First-principles data

Ge-O bond scission by aqueous OH⁻ in GeF$_{3}$-OSi(OH)$_{3}$ (a model cluster for Ge silicate), microsolvated by 3 extra waters, 1 mol/L etchant, associative route by LC-ωPBE-D3(BJ)/SMD//B3LYP-D4 (remark: this method missed its lab check) -> Gibbs free energy of the fifth intermediate (adduct) relative to the separated reactants at 25 °C -101.5 kJ mol⁻¹, G$_{rel}$ of the 6th TS (Ge–O bond scission, T = 25 °C, zero at separated reactants) -97.7 kJ mol⁻¹, Gibbs energy ΔG of the post-reactive complex relative to the reactants at infinite separation (25 °C) -119.2 kJ mol⁻¹
the aqueous cleavage of the Si-O bond of SiF3-OGe(OH)3 (a cluster model of SiGe's oxide) by water (helped by H3PO4), 3 further explicit waters, etchant at 1 mol/L, associative path by LC-ωPBE-D3(BJ)/SMD//B3LYP-D4 (remark: this method missed its lab check) -> Gibbs free energy of the fifth intermediate (adduct) relative to the separated reactants at 25 °C 27.4 kJ mol⁻¹